First-principles data

Q: What does DFT-LDA give for Ba2SeH2 (I4/mmm)?
A: The bulk elastic modulus is 42 GPa.

As measured, BiVO4 (C2/c) has a bulk modulus of 150 GPa.
Task: estimate the PET-OMAD-S (machine-learned potential) result for tetragonal zircon BVO (I41/amd).
Answer: bulk elastic modulus 117 GPa

Task: estimate the PET-OMat-S (machine-learned potential) result for Mn5Al (P4/mmm).
Answer: bulk elastic modulus 132 GPa

Task: estimate the rigid-ion Morse (force field) result for Ba2SrTi3O9 (P3m1) (remark: doubtful).
Answer: bulk elastic modulus 164 GPa

Task: estimate the PET-MAD-S 1.6 (machine-learned potential) result for CaZnAsF (P4/nmm).
Answer: bulk elastic modulus 64 GPa

Task: estimate the DFT (PBEsol) result for SnSi4C5 (P3m1).
Answer: bulk elastic modulus 198 GPa

Q: What does DFT (PBEsol) give for In5GaAs2Sb4 (C2)?
A: The bulk elastic modulus is 48 GPa.

Task: estimate the DFT (PBEsol) result for Cs2BrClF4 (P2/m).
Answer: bulk elastic modulus 12 GPa